According to LDA, a (001)-oriented surface of Sr$_{8}$N$_{4}$O (space group F-43m) (16.2 Å thick film) has a WF of 2.73 eV. According to r2SCAN+rVV10, neutral Al on the Ru site (Al$_{Ru}$) (8-fold site) in Al$_{5}$FeRu$_{4}$ (space group P4/mmm) (cell size N$_{atoms}$ = 40) has a spin polarization P close to the Fermi level of -14.32 % and a highest spin magnetic moment among all atomic sites of 2.927 μB.